DFT results

Q: What does r2SCAN meta-GGA give for CsRb2NaF4 (space group Imm2)?
A: The lowest optical phonon at the zone centre (negative if imaginary) is 21.07 cm⁻¹, the mean electronic relative permittivity is 2.072 and the long-wavelength refractive index (mean over directions) is 1.439.

Q: What does r2SCAN+D3(BJ) give for 1T-vanadium diselenide (uniaxially strained by +2% along [0001], zero transverse strain)?
A: The lowest optical phonon at the zone centre (negative if imaginary) is 122.0 cm⁻¹.

Task: estimate the HISS result for MnCr2Zr (space group F-43m).
Answer: lowest optical phonon at the zone centre (negative if imaginary) 212.7 cm⁻¹

Task: estimate the HSE12 result for Rh3V (space group Pm-3m).
Answer: lowest optical phonon at the zone centre (negative if imaginary) 122.7 cm⁻¹